First-principles data

| crystal | symmetry | case | theory | density of states within about 0.2 eV of the Fermi level [states/eV per atom] | mean Fermi velocity [10⁵ m/s] | spin polarisation near the Fermi level [%] | largest spin moment on one atom [μB] |
|---|---|---|---|---|---|---|---|
| trigonal Cd1 Cr1 S1 Te1 | #156 | -0.5% [1-100] uniaxial strain | DFT-PBE | 0.489 | 3.660 | 9.85 | 3.771 |